Within PBEsol, orthorhombic Au1 Ta4 (#69) (biaxially strained by +1.6% in the (001) plane, cell otherwise fixed) is found to have a density of states within about 0.2 eV of the Fermi level of 0.977 states/eV per atom, an energy relative to the unstrained cell of 10.76 meV/atom and a mean in-plane stress, positive in tension of 6.240 GPa.
rhombohedral Ag1 Br1 Mg2 O6 (#146) was studied in PBEsol, where its density of states within about 0.2 eV of the Fermi level equals 0.874 states/eV per atom.
Within WC, cubic Au4 Ni1 Y1 (#216) (at the lattice parameters of YPdAu4) is found to have a density of states within about 0.2 eV of the Fermi level of 0.694 states/eV per atom.
Within r2SCAN, AlB2-type molybdenum diboride is found to have a density of states within about 0.2 eV of the Fermi level of 0.475 states/eV per atom, a mean Fermi velocity of 6.722 10⁵ m/s, a shear modulus (Hill average) of 172.5 GPa, a Young's modulus (Hill average) of 437.3 GPa, an elastic constant C11 of 622.1 GPa and an elastic constant C12 of 130.2 GPa. Experiment gives MoB2 (phase not stated) a Young's modulus of 569 GPa.